Calculated properties

[DFT (r2SCAN)] CsRb2AsF6 (R3, no. 146), on the lattice of CsRb2SbF6 (remark: without LO-TO splitting): highest Γ-point phonon frequency = 500 cm-1
[hybrid DFT (HSE06)] NiSn (P6_3/mmc, no. 194), +1.5% uniaxial strain along [0001] (remark: without LO-TO splitting): highest Γ-point phonon frequency = 251 cm-1
[PET-OMAD-S (machine-learned potential)] WRu2Ga (Fm-3m) (remark: without LO-TO splitting): highest Γ-point phonon frequency = 207 cm-1
[PET-MAD-S 1.6+D3(BJ) (machine-learned potential)] La2SeF2Cl2 (R-3m, no. 166), +2.4% uniaxial strain along [1-100] (remark: without LO-TO splitting): highest Γ-point phonon frequency = 306 cm-1
[DFT (PBEsol)] ZrSnTe4 (I-4, no. 82) (remark: without LO-TO splitting): highest Γ-point phonon frequency = 225 cm-1
[DFT (PBEsol)] Hg2Pb2AsP2Sb (C2), on the lattice of Cd2Pb2AsP2Sb (remark: without LO-TO splitting): highest Γ-point phonon frequency = 276 cm-1
[GFN1-xTB (tight binding)] TiRu7 (Fm-3m, no. 225) (remark: without LO-TO splitting): highest Γ-point phonon frequency = 249 cm-1
[PET-OMAD-S (machine-learned potential)] IrSnTe4 (C2/m, no. 12), +4.5% uniaxial strain along [001] (remark: without LO-TO splitting): highest Γ-point phonon frequency = 164 cm-1
[PET-OMat-S (machine-learned potential)] WTiCN (R3m, no. 160), at 7.5 GPa (remark: without LO-TO splitting): highest Γ-point phonon frequency = 722 cm-1
[SevenNet-0 (machine-learned potential)] A15 Ti3Hg (Pm-3n) (remark: without LO-TO splitting): highest Γ-point phonon frequency = 231 cm-1
[rVV10] TaNb3Se2 (P4mm, no. 99), +1.5% biaxial strain in the (001) plane (remark: without LO-TO splitting): highest Γ-point phonon frequency = 244 cm-1
[hybrid DFT (HSE06)] alpha-TiCr2 (remark: without LO-TO splitting): highest Γ-point phonon frequency = 409 cm-1
[AM05] MgNi2Al (P4/mmm, no. 123) (remark: without LO-TO splitting): highest Γ-point phonon frequency = 330 cm-1
[PET-MAD-S 1.6 (machine-learned potential)] CsYTeSe (R3m, no. 160) (remark: without LO-TO splitting): highest Γ-point phonon frequency = 192 cm-1
[vdW-DF-C09] VSi (P213) (remark: without LO-TO splitting): highest Γ-point phonon frequency = 480 cm-1
[DFT (PBEsol)] ZrIrCoAl (F-43m) (remark: without LO-TO splitting): highest Γ-point phonon frequency = 287 cm-1